Calculated properties

| Crystal | Symmetry | Functional | Result |
|---|---|---|---|
| HgTlNa$_2$Cl$_6$ | R3, No. 146 | HSE06 | computed least direct gap 0.77 eV |
| Rh2PtZn8 | Immm | r²SCAN | interband ε2 (0.5 eV) 75; interband ε2 (0.75 eV) 52; interband ε2 (1 eV) 32; interband ε2 (1.25 eV) 20; interband ε2 (1.5 eV) 16; interband ε2 (2 eV) 17 |
| MnBa$_2$Cl$_6$ | P2$_1$/c, No. 14 | r2SCAN+U+rVV10 | formation energy -2.51 eV per atom |
| WTi$_3$N$_4$ | Pm-3m, No. 221 | r²SCAN | absorption of a small sphere in water (400 to 700 nm) 44 μm²/μm³; absorption of a small sphere in water (700 to 1350 nm) 1.2 μm²/μm³ |
| BaCoP$_2$O$_8$ | R-3, No. 148 | r2SCAN+U | bulk over shear modulus 1.40; longitudinal sound speed 5.58 km/s; transverse sound speed 3.37 km/s; mean sound speed 3.73 km/s; Debye temperature 483 K; minimum lattice thermal conductivity 1.3 W/(m K) |
| LaCuCl4 | I41/amd | r2SCAN+rVV10 | formation energy -2.04 eV per atom |
| CoPt3O6 | Cmmm | r2SCAN+U | elastic constant (C11) 356 GPa; elastic constant (C12) 160 GPa; elastic constant (C13) 139 GPa; elastic constant (C22) 367 GPa; elastic constant (C23) 156 GPa; elastic constant (C33) 359 GPa |
| SbAs | R3m, No. 160 | r2SCAN+rVV10 | permittivity at 633 nm (ε1) 3.3; permittivity at 633 nm (ε2) 38 |
| GaBi | P4/nmm | r2SCAN+rVV10 | unscreened plasma energy of free electrons 3.81 eV; least unscreened plasma energy over polarisations 3.16 eV; lowest plasmon 13.78 eV; sunlight absorbed by an opaque piece 43 %; daylight through a 10 nm film 14 %; width of hyperbolic range 0.00 eV |
| scheelite CrErO$_4$ | - | r2SCAN+U | electron mass (in the ab plane) 1.7 m_e; electron mass (along c) 6.9 m_e |
| Sn$_{12}$InMg$_6$ | R-3, No. 148 | r²SCAN | plasma frequency 4.99 eV; rms Fermi velocity 7.22 ×10⁵ m/s; resistivity times mean free path 15.2 ×10⁻¹⁶ Ω m²; lowest plasma frequency 4.98 eV; highest plasma frequency 5.00 eV; resistivity times mean free path along best axis 14.7 ×10⁻¹⁶ Ω m² |
| Ga$_5$Ni$_2$Ti | I4/mmm, No. 139 | r²SCAN | mean interband ε2 from 800 to 2500 nm 33 |
| Bi$_2$Ca$_2$Ba | P-3m1, No. 164 | r2SCAN+rVV10 | mean electron effective mass 0.55 electron masses |
| ZnFe$_2$V | Fm-3m, No. 225 | r²SCAN | computed band gap 0.00 eV |
| TaTiC$_2$ | P4/mmm, No. 123 | r²SCAN | states at the Fermi level per eV per atom of its element (Ti 3d) 0.47; states at the Fermi level per eV per atom of its element (Ta 5d) 0.35; states at the Fermi level per eV per atom of its element (C 2p) 0.14 |
| PaCuBa$_2$S$_5$ | Cmc2$_1$, No. 36 | r2SCAN+rVV10 | mean Bader basin volume (Ba) 25.9 Å³; mean Bader basin volume (Cu) 13.7 Å³; mean Bader basin volume (Pa) 18.9 Å³; mean Bader basin volume (S) 29.0 Å³ |
| Al$_5$RhHf | P4/mmm, No. 123 | r²SCAN | electrons per atom (filled shells, Hf 5d) 3.5; band centre from the Fermi level (filled shells, Hf 5d) -2.89 eV; electrons per atom (filled shells, Rh 4d) 8.6; band centre from the Fermi level (filled shells, Rh 4d) -3.79 eV; electrons per atom (filled shells, Al 3p) 2.1; band centre from the Fermi level (filled shells, Al 3p) -4.04 eV |
| La2Pt2Si | Immm | r²SCAN | states at Fermi level with spin-orbit coupling 0.43 per eV per atom; cohesive energy with spin-orbit coupling 5.64 eV/atom |
| Sc(HCO2)3 | R-3c | r2SCAN+rVV10 | mean Bader basin volume (Sc) 8.3 Å³; mean Bader basin volume (H) 6.0 Å³; mean Bader basin volume (C) 5.6 Å³; mean Bader basin volume (O) 16.0 Å³ |
| pyroxene-type GaBiO$_3$ | - | r2SCAN shifted to the HSE06 gap | refractive index at long wavelengths 2.14; electronic permittivity 4.59; refractive index at 589 nm 2.21; birefringence at long wavelengths 0.085; birefringence at 589 nm 0.099; Abbe number 22 |
| TcO3Cl | P21/c | r2SCAN+rVV10 | distance to the next valence band 0.00 eV |
| PdHf$_2$ | Fd-3m, No. 227 | r²SCAN | unscreened plasma energy of free electrons 1.83 eV; lowest plasmon 15.15 eV; sunlight absorbed by an opaque piece 48 %; daylight through a 10 nm film 25 %; mean interband ε2 from 800 to 2500 nm 36 |
| Rh$_9$W$_2$Mg | P4/mmm, No. 123 | r²SCAN | states at the Fermi level per eV per atom of its element (W 5d) 0.45; states at the Fermi level per eV per atom of its element (Rh 4d) 0.60 |
| C15H22O3 | P1 | r2SCAN+rVV10 | mean Bader basin volume (C) 8.8 Å³; mean Bader basin volume (H) 6.2 Å³; mean Bader basin volume (O) 15.3 Å³ |
| YbNiAl | P-62m | r²SCAN | states at the Fermi level 1.10 per eV per atom |
| CaAg3Ge2 | Immm | r²SCAN | unscreened plasma energy of free electrons 4.25 eV; least unscreened plasma energy over polarisations 3.52 eV; lowest plasmon 12.12 eV; sunlight absorbed by an opaque piece 44 %; daylight through a 10 nm film 33 %; width of hyperbolic range 0.00 eV |
| Au$_2$Cu$_2$Se$_7$ | P-1, No. 2 | r²SCAN | r2SCAN gap without the coupling 0.34 eV |
| ZrCoRuGa | F-43m | r²SCAN | net magnetic moment 0.00 μB per atom |
| SnNb$_4$Ta | C2/m, No. 12 | r²SCAN | formation energy -0.06 eV per atom |
| MgSrGe$_2$ | Pnma, No. 62 | r²SCAN | interband ε2 (0.5 eV) 28; interband ε2 (0.75 eV) 23; interband ε2 (1 eV) 22; interband ε2 (1.25 eV) 15; interband ε2 (1.5 eV) 12; interband ε2 (2 eV) 13 |
| YCoIr2Ga4 | R-3m | r²SCAN | mean Bader basin volume (Y) 15.9 Å³; mean Bader basin volume (Co) 11.4 Å³; mean Bader basin volume (Ir) 22.6 Å³; mean Bader basin volume (Ga) 13.9 Å³ |
| Mn5Fe2 | C2/c | r²SCAN | mean Bader charge (Mn) 0.11 e; mean Bader charge (Fe) -0.29 e |